DFT results

| Compound | Space group | Functional | Closest Cu–Cu contact distance [Å] | d_NN(Ir–Cu) [Å] | d_NN(La–Ir) [Å] | d_NN(La–Cu) [Å] |
|---|---|---|---|---|---|---|
| La2IrCu3 | Fmmm | r2SCAN | 2.41 | 2.51 | 2.99 | 3.13 |